Calculated properties

Hf5Si4 (P41212) by DFT (r2SCAN) => mean formation energy of a set of vacancies 2.32 eV
Sb3TeSe2 (P-3m1) by r2SCAN+D4 => shear modulus of elasticity 19 GPa, Young's modulus E 48 GPa
Ag2ZnIn2S5 (Cm) by DFT (r2SCAN) => crystallographic density D_x 4.75 g/cm³, energy relative to competing phases 21 meV/atom, cohesion energy 3.31 eV/atom
RbCo3O6 (C2/m) by DFT (r2SCAN) => ΔH_f -1.38 eV/atom
Hf3C2 (C2/m) by DFT (r2SCAN) => ΔH_f -0.94 eV/atom
cadmium diarsenide (CdAs2) (I4122) by DFT (r2SCAN) => magnetic moment per atom 0.00 μ_B/atom
ZrGe11N16 (Pm) by r2SCANh => V/N 12.6 A^3/atom
WC-type niobium(III) nitride (P-6m2), H in dilute solid solution by DFT (r2SCAN) => N-site substitutional solution enthalpy of H 2.52 eV, N-site substitutional solution enthalpy of H at solute saturation 2.68 eV, misfit volume of substitutional hydrogen on the nitrogen sublattice 0.6 Å3
Mg2HgCdSe4 (I-42m), (102) surface by DFT (r2SCAN) (remark: on (102), next to Cd and Se) => r2SCAN H2* dissociation barrier 1.48 eV, dissociative adsorption barrier of gas-phase H2 (r2SCAN) 1.36 eV, H2 dissociated-state energy with the fragments next to each other (r2SCAN meta-GGA) 1.01 eV, transition-state energy E_TS for dissociative adsorption of H2 (r²SCAN) 1.36 eV
BiScO4 (P2/c), neutral vacant bismuth site by DFT (r2SCAN) => vacancy-induced change in total magnetic moment 1 μB
Ni7B3 (P63mc), (21-31) slab, without spin polarization by DFT (r2SCAN) => surface energy σ 2.48 J/m^2
Cu2CdSiTe2S2 (C2) by DD-r2SCANH with spin-orbit coupling => DD-r²SCANH direct–fundamental gap difference E_g,dir − E_g 0.00 eV